First-principles data

Formula  Theory  Remark  Surface reaction energy ΔE, each adsorbate in its own cell [eV]
the reaction CH2CHCHCH2O* + O* → CH2CHCCH2O* + OH* on Ru(10-11)  optB88-vdW//rev-vdW-DF2  not checked against measurements  0.12
splitting of adsorbed TaCl2 into adsorbed TaCl and one chlorine adatom on the nitrogen-terminated (10-11) plane of epsilon-phase TaN  r2SCAN+rVV10//rev-vdW-DF2  this method puts whole depositions too far uphill  -0.28